{"compound": "double perovskite YSr2SbO6", "method": "HSE06", "minimum nearest-neighbour distance [Å]": 1.985}
{"compound": "FePt3Ga", "space_group": "C2/c", "method": "r2SCAN", "minimum nearest-neighbour distance [Å]": 2.575}
{"compound": "NiW2P3", "space_group": "C2/m, #12", "method": "r2SCAN", "minimum nearest-neighbour distance [Å]": 2.236}
{"compound": "MnCrVTi", "space_group": "P4mm, #99", "method": "r2SCAN", "remark": "doubtful: the cells may be in different spin or electronic states, so their differences needn't come from the stated change", "minimum nearest-neighbour distance [Å]": 2.480}
{"compound": "InSc2N3", "space_group": "C2/c, #15", "method": "r2SCAN", "minimum nearest-neighbour distance [Å]": 2.214}
{"compound": "Sn5Pd2La4", "space_group": "C2/m, #12", "method": "r2SCAN", "minimum nearest-neighbour distance [Å]": 2.733}
{"compound": "InGa3N2Sb2", "space_group": "Cm", "method": "r2SCAN", "minimum nearest-neighbour distance [Å]": 1.961}
{"compound": "RhTi2S4", "space_group": "C2/m, #12", "method": "r2SCAN", "minimum nearest-neighbour distance [Å]": 2.412}
{"compound": "Al2O3", "space_group": "C2/c, #15", "method": "HSE06", "minimum nearest-neighbour distance [Å]": 1.762}
{"compound": "Ga2InP2Sb", "space_group": "Cm, #8", "method": "HSE06", "minimum nearest-neighbour distance [Å]": 2.370}
{"compound": "Rb5Cl4I", "space_group": "C2/m, #12", "method": "HSE06", "minimum nearest-neighbour distance [Å]": 3.291}
{"compound": "SnAg2Ba2", "space_group": "C2/c, #15", "method": "r2SCAN", "minimum nearest-neighbour distance [Å]": 2.858}
{"compound": "LiMgCl2Br", "space_group": "P21/m", "method": "HSE06", "minimum nearest-neighbour distance [Å]": 2.381}
{"compound": "Zr4C2O", "space_group": "C2/m, #12", "method": "r2SCAN", "minimum nearest-neighbour distance [Å]": 2.270}
{"compound": "SnRhY2", "space_group": "P21/m, #11", "method": "r2SCAN", "minimum nearest-neighbour distance [Å]": 2.786}
{"compound": "NiCoTe4", "space_group": "C2/m, #12", "method": "PBEsol", "minimum nearest-neighbour distance [Å]": 2.513}
{"compound": "Mg3S2Se", "space_group": "Cc", "method": "HSE06", "minimum nearest-neighbour distance [Å]": 2.451}
{"compound": "ReSrBa2O6", "space_group": "C2/m, #12", "method": "r2SCAN", "minimum nearest-neighbour distance [Å]": 1.913}
{"compound": "Cd5S2Se3", "space_group": "C2, #5", "method": "HSE06", "minimum nearest-neighbour distance [Å]": 2.553}
{"compound": "Al2Ga4Ca3", "space_group": "C2/m, #12", "method": "r2SCAN", "minimum nearest-neighbour distance [Å]": 2.549}
{"compound": "Ir8Fe3", "space_group": "C2/m, #12", "method": "PBEsol", "minimum nearest-neighbour distance [Å]": 2.615}
{"compound": "PtNbGe", "space_group": "P21/m, #11", "method": "r2SCAN", "minimum nearest-neighbour distance [Å]": 2.406}
{"compound": "LaNb2O6", "space_group": "C2/m", "method": "r2SCAN", "minimum nearest-neighbour distance [Å]": 1.879}
{"compound": "K2Se5", "space_group": "C2/m, #12", "method": "HSE06", "minimum nearest-neighbour distance [Å]": 2.354}
{"compound": "FeSrN2", "space_group": "P21/c, #14", "method": "r2SCAN", "minimum nearest-neighbour distance [Å]": 1.719}
{"compound": "Fe4Mn3", "space_group": "C2/m, #12", "method": "PBEsol", "minimum nearest-neighbour distance [Å]": 2.386}
{"compound": "Sn2Pb3S5", "space_group": "C2/m, #12", "method": "HSE06", "minimum nearest-neighbour distance [Å]": 2.914}
{"compound": "Co4PtNi8", "space_group": "C2/m", "method": "r2SCAN", "minimum nearest-neighbour distance [Å]": 2.435}
{"compound": "Sn2Te5", "space_group": "C2/m, #12", "method": "HSE06", "minimum nearest-neighbour distance [Å]": 2.813}
{"compound": "Fe10Si", "space_group": "C2/m, #12", "method": "r2SCAN", "minimum nearest-neighbour distance [Å]": 2.444}
{"compound": "In2SeS", "space_group": "P2/m, #10", "method": "PBEsol", "minimum nearest-neighbour distance [Å]": 2.531}
{"compound": "Sr2ZnPBi", "space_group": "P21/m, #11", "method": "HSE06", "minimum nearest-neighbour distance [Å]": 2.277}